α-cristobalite SiO2(101) with 4.9 Cl per nm², recoil ejection of SiCl from the surface, kick along the outward normal to the group SiCl as a whole, which has 3 Si-O bonds to the surface and whose Si lies 1.88 Å below the highest atom, 1.63 nm² cell at 0 K, one trajectory after a recoil of 39.05 eV; r²SCAN molecular dynamics; magnetization integrated over the atomic spheres of the SiCl at 40.3 fs: 0.01 μ_B; magnetization integrated over the atomic spheres of the SiCl at 47.53 fs: 0.10 μ_B; magnetization integrated over the atomic spheres of the SiCl at 53.98 fs: 0.07 μ_B; magnetization integrated over the atomic spheres of the SiCl at 61.74 fs: 0.00 μ_B; magnetization integrated over the atomic spheres of the SiCl at 68.58 fs: 0.02 μ_B